DFT results

Calculations on a Si vacancy near the interface of nitrided SiO2 on the polar faces of 4H-SiC (3.2 Å into the 4H-SiC from interface 1, the Si face, (0001), of 4H-SiC against nitrided SiO2, at a site bonded to 4 C) with TASK (remark: one site in one model; the defect moves or rebonds away from this site; a broken-symmetry spin state; the same calculation in HSE06 missed its lab check) yield a (0/-2) charge transition level above the VBM of 4H-SiC of 1.37 eV.